1. Ga3AlP2As2 in P3m1, +2.4% uniaxial strain along [1-100]: MACE-MPA-0 (machine-learned potential) strain energy 4.046 meV per atom, longitudinal stress in uniaxial tension (+) or compression (−) 2.438 GPa
2. Cd2Zn3S2Se3 in Imm2, -0.75% [010] uniaxial strain: MACE-MPA-0 (machine-learned potential) strain energy 0.253 meV per atom, longitudinal stress in uniaxial tension (+) or compression (−) -0.441 GPa
3. 10H-SiC in P3m1, +0.5% biaxial strain in the (10-10) plane: r²SCAN strain energy 0.921 meV per atom, average in-plane stress (σxx + σyy)/2 (tensile > 0) 2.833 GPa
4. InGaPSb in Pmm2, (100) in-plane biaxial strain of +2%: PET-OMat-S (machine-learned potential) strain energy 6.455 meV per atom, average in-plane stress (σxx + σyy)/2 (tensile > 0) 1.806 GPa
5. Cs2Cd2SnTe4 in C2/m, -1% [100] uniaxial strain: MACE-MPA-0 (machine-learned potential) strain energy 0.360 meV per atom, longitudinal stress in uniaxial tension (+) or compression (−) -0.291 GPa
6. Ag2ZnPbS4 in I-4, -1.5% biaxial strain in the (001) plane, other dimensions held: r²SCAN strain energy 4.376 meV per atom, average in-plane stress (σxx + σyy)/2 (tensile > 0) -2.044 GPa
7. CZTS in I-42m, +1.5% [100] uniaxial strain: r²SCAN strain energy 0.740 meV per atom, longitudinal stress in uniaxial tension (+) or compression (−) 0.807 GPa
8. Pt2SeS in Fmmm, -0.75% uniaxial strain along [100]: rev-vdW-DF2 strain energy 0.401 meV per atom, longitudinal stress in uniaxial tension (+) or compression (−) -0.861 GPa
9. ordered Sc0.5In0.5N in R3m, (0001) in-plane biaxial strain of -1%: PBEsol strain energy 2.694 meV per atom, average in-plane stress (σxx + σyy)/2 (tensile > 0) -2.787 GPa
10. CdSe in Fm-3m, +1.2% biaxial strain in the (110) plane: HSE06 strain energy 2.417 meV per atom, average in-plane stress (σxx + σyy)/2 (tensile > 0) 1.388 GPa
11. CrSnO2 in P63/mmc, (11-20) in-plane biaxial strain of +1.5%: PET-OMat-S (machine-learned potential) strain energy 5.661 meV per atom, average in-plane stress (σxx + σyy)/2 (tensile > 0) 4.091 GPa
12. YInAl2N4 in I-4, (001) in-plane biaxial strain of +1.5%: PET-OMAD-S+D3(BJ) (machine-learned potential) strain energy 2.060 meV per atom, average in-plane stress (σxx + σyy)/2 (tensile > 0) 1.564 GPa
13. ordered ZnS0.5Te0.5 in R3m, shear strain of +5.4% between the [0001] and [1-100] directions: PBEsol strain energy 5.167 meV per atom, shearing stress 1.323 GPa
14. beta-beryllium oxide, +1% strain along the [001] axis, no transverse cell relaxation: Tersoff (force field) strain energy 1.204 meV per atom, longitudinal stress in uniaxial tension (+) or compression (−) 4.830 GPa
15. yttrium pyrogermanate in C2/m, (001) in-plane biaxial strain of +2%: PBEsol+SOC strain energy 5.904 meV per atom, average in-plane stress (σxx + σyy)/2 (tensile > 0) 3.336 GPa
16. half-Heusler ZrCoBi, +2% strain along the [110] axis, no transverse cell relaxation: PBEsol strain energy 5.129 meV per atom, longitudinal stress in uniaxial tension (+) or compression (−) 4.173 GPa
17. BAl4As4Sb in I-4m2, shear strain of +4.5% between the [100] and [001] directions: r²SCAN strain energy 7.667 meV per atom, shearing stress 2.459 GPa
18. NbTi5C6 in P-3m1, -1.5% uniaxial strain along [0001]: PET-MAD-S 1.6 (machine-learned potential) strain energy 2.993 meV per atom, longitudinal stress in uniaxial tension (+) or compression (−) -6.003 GPa
19. RbCd4P2As in R-3m, +1% biaxial strain in the (0001) plane: LDA strain energy 1.482 meV per atom, average in-plane stress (σxx + σyy)/2 (tensile > 0) 1.075 GPa
20. t-zirconia, (100) biaxial strain, ε∥ = +2%, ε⊥ = 0: PBEsol strain energy 9.705 meV per atom, average in-plane stress (σxx + σyy)/2 (tensile > 0) 7.087 GPa
21. alpha-PbO2-type titanium dioxide, -1.2% [010] uniaxial strain: mBEEF strain energy 1.706 meV per atom, longitudinal stress in uniaxial tension (+) or compression (−) -3.005 GPa
22. AgZn2GaSe4 in I-42m, +1.2% uniaxial strain along [110]: PBEsol strain energy 0.694 meV per atom, longitudinal stress in uniaxial tension (+) or compression (−) 0.795 GPa
23. lithium stannate in Cmmm, +1.2% [100] uniaxial strain: rigid-ion Morse (force field) strain energy 1.267 meV per atom, longitudinal stress in uniaxial tension (+) or compression (−) 3.165 GPa
24. rock salt strontium oxide in Fm-3m, (110) biaxial strain, ε∥ = +2.4%, ε⊥ = 0: rigid-ion Morse (force field) strain energy 10.14 meV per atom, average in-plane stress (σxx + σyy)/2 (tensile > 0) 3.746 GPa
25. B19′ NiTi, -2% [100] uniaxial strain: PET-OMAD-S (machine-learned potential) strain energy 1.910 meV per atom, longitudinal stress in uniaxial tension (+) or compression (−) -2.157 GPa
26. stibnite-type bismuth sulfide, (100) in-plane biaxial strain of -0.75%: rVV10 strain energy 0.737 meV per atom, average in-plane stress (σxx + σyy)/2 (tensile > 0) -0.610 GPa
27. Ti4Bi2Sb5As in Amm2, +2.4% biaxial strain in the (010) plane: PET-OMat-S (machine-learned potential) strain energy 14.13 meV per atom, average in-plane stress (σxx + σyy)/2 (tensile > 0) 3.921 GPa
28. cubic strontium fluoride in Fm-3m, shear strain of +1.5% between the [001] and [110] directions: PBEsol strain energy 0.227 meV per atom, shearing stress 0.467 GPa
29. Ag8Al in I4/mmm, (110) in-plane biaxial strain of +3%: EAM (force field) strain energy 5.837 meV per atom, average in-plane stress (σxx + σyy)/2 (tensile > 0) 1.599 GPa
30. YFI2 in P63/mmc, +3% biaxial strain in the (11-20) plane, other dimensions held: r2SCAN+D3(BJ)-ATM strain energy 8.336 meV per atom, average in-plane stress (σxx + σyy)/2 (tensile > 0) 1.390 GPa
31. MgSnBr6 in R-3, (0001) in-plane biaxial strain of -1.5%: SevenNet-0 (machine-learned potential) strain energy 1.386 meV per atom, average in-plane stress (σxx + σyy)/2 (tensile > 0) -0.487 GPa
32. AgSnSb in F-43m, +1.5% uniaxial strain along [001]: PBEsol+D3(BJ) strain energy 0.559 meV per atom, longitudinal stress in uniaxial tension (+) or compression (−) 0.674 GPa